Simulation summary

Task: estimate the rev-vdW-DF2 result for Ge2STe (space group R3m) (+0.5% biaxial strain in the (0001) plane).
Answer: bulk modulus 39 GPa

Q: What does optB88-vdW give for AgScO2 (space group P63/mmc)?
A: The hole mass (harmonic mean over directions) is 1.472 m_e.